Computed values

rev-vdW-DF2//r²SCAN+rVV10 run on α-cristobalite SiO2(101) with 4.9 single silanols per nm², etch step (*O)SiF3 + MeOH(g) → *OH + SiF3(OCH3)(g) (MeOH breaking the last Si-O back bond; once the site has reacted with 2 HF), 1.63 nm² cell (remark: not checked against measurements) finished: pre-reaction adsorption energy (negative = favorable) = -0.73 eV, E(separated products) − E(separated reactants) = 0.16 eV, ΔE on going from isolated reactants to isolated products at the preferred site among those tested = 0.08 eV, E(adsorbed products) − E(separated reactants) = -0.42 eV, energy required to desorb the volatile reaction product = 0.58 eV
r²SCAN+rVV10 run on bare (-111) surface of monoclinic ZrO2, reaction HfCl4 → HfCl3* + Cl* (dissociative adsorption), 1.33 nm² cell (remark: not checked against measurements) finished: adsorption energy prior to reaction, negative for binding = -3.42 eV, product energy referenced to the separated reactants = -3.05 eV, energy of reaction from isolated reactants to product, at the best site identified = -3.41 eV